Formula & Symmetry & System & Method & Remark & Result \\
\hline
InAlPAs & P3m1 & As-site Si, 1 in 9 & DFT (LDA) & doubtful: it includes the strain energy of another functional's geometry & energy of substitution 1.42 eV \\
body-centered cubic Ta(110) & - & 9.3 Å film & DFT (r2SCAN) & - & density of states within about 0.2 eV of the Fermi energy 1.192 states/eV per atom \\
ferroelectric LiNbO$_3$(11-20) & R3c & 10.3 Å film & DFT (LDA) & - & ionisation energy 7.28 eV \\
BiTaTe4 & Pmn21 & (100) surface, 7.7 Å film & DFT (PBE) & - & ionisation energy 4.78 eV \\
In$_2$Al$_3$P$_2$As$_3$ & R3m & - & DFT (PBE) & doubtful: it includes the strain energy of another functional's geometry & E$_{form}$ -0.39 eV per atom \\
TaVP$_2$ & C2 & - & PET-OMat-S (machine-learned potential) & - & E$_{form}$ -0.82 eV per atom \\
GeC & R3m & neutral Ge vacancy (site 4 of 5), 30-atom cell, Ge-rich & DFT (LDA) & doubtful: it includes the strain energy of another functional's geometry & defect formation enthalpy ΔH$_f$ 7.45 eV \\
Fe$_2$CoPt(001) & Cmcm & 8.1 Å film & DFT (PBEsol) & - & surface energy γ 2.13 J/m2 \\
PdTaNbS$_6$ & Cm & nanosheet, 1 layer & PBE+D3(BJ) & - & density of states within about 0.2 eV of the Fermi energy 0.165 states/eV per atom \\
CoAlO$_3$(11-20) & R-3 & 9.6 Å film & PBE+U & doubtful: it includes the strain energy of another functional's geometry & surface energy γ 2.25 J/m2 \\
TiCuAl$_4$ & P4/nmm & - & DFT (PBE) & - & unit-cell parameter a 4.020 Å; lattice parameter c 13.56 Å \\
LiTiO$_2$(100) & I4$_1$/amd & 6.1 Å film & DFT (PBEsol) & - & density of states within about 0.2 eV of the Fermi energy 0.241 states/eV per atom \\
TaVNb$_2$O$_{10}$ & Cm & - & DFT (r2SCAN) & doubtful & hole eff. mass (directional harmonic avg.) 2.870 m_0 \\
LiAgBi$_2$I$_8$ & C2/m & - & PET-MAD-S 1.6+D3(BJ) (machine-learned potential) & - & G$_{VRH}$ 7.57 GPa; Young's modulus (Voigt–Reuss–Hill average) 19.39 GPa; highest phonon frequency at q = 0 for the cell used in the calculation 208.4 cm-1; Poisson's ratio (Voigt–Reuss–Hill average) 0.280; polycrystalline longitudinal elastic wave velocity v$_l$ 2.078 km s⁻¹; polycrystalline transverse sound velocity 1.148 km s⁻¹ \\
CdZnO$_2$(010) & Pmc2$_1$ & 18.0 Å film & DFT (PBEsol) & - & ionisation energy 5.60 eV \\
Al$_3$In & I4/mmm & - & DFT (PBE) & - & unit-cell parameter a 4.155 Å; lattice parameter c 8.930 Å; density ρ 4.218 g cm⁻³; average nearest-neighbor distance 2.938 Å; shortest interatomic distance 2.938 Å \\
SnGeO$_4$(100) & P-42$_1$m & 4.7 Å film & PBE+D3(BJ) & doubtful: it includes the strain energy of another functional's geometry & surface energy γ 1.06 J/m2 \\
AgInSn(11-20) & P3m1 & 8.5 Å film & DFT (PBE) & - & surface energy γ 0.30 J/m2 \\
1T-VS$_2$ & - & nanosheet, 4 layers & DFT (LDA) & - & cleaving energy 0.31 J/m2 \\
L10 FePd(110) & P4/mmm & 5.7 Å film & BLYP & - & vacuum work function 4.12 eV \\
TaW$_2$CN$_2$ & Cm & N-site P (next to 3 Ta and 3 W), 25% P & DFT (PBE) & - & density of states within about 0.4 eV of the Fermi energy 0.282 states/eV per atom \\
HfPdSi & Pnma & - & AM05 & doubtful: it includes the strain energy of another functional's geometry & E$_{form}$ -1.03 eV per atom \\
GaAlAs$_2$(010) & Cm & 4.0 Å film & HSE06@PBE & - & electron affinity (EA) 3.45 eV \\
Ta2NbTe6 & Cm & (010) surface, 3.6 Å film & DFT (PBE) & - & vacuum work function 4.76 eV \\